* infinite-layer CuSrO2 (P4/mmm), +3.6% uniaxial deformation along [110], cell otherwise fixed: AM05 density of electronic states g(E) within roughly 0.2 eV on either side of the Fermi level 0.190 states/eV per atom, average band velocity magnitude at EF 6.486 10⁵ m/s
* HfTiSi (hafnium titanium silicide) (P4/nmm): PET-OMat-S (machine-learned potential) lowest optical-branch frequency at the BZ center (negative for an imaginary mode) 98.85 1/cm
* Zn3Ag3Au3Zr2Hf (Imm2): r2SCAN heat of formation -0.30 eV/atom
* SnGeSi4 (P3m1), under 1 GPa pressure: r2SCAN volume 22.5 Å³/atom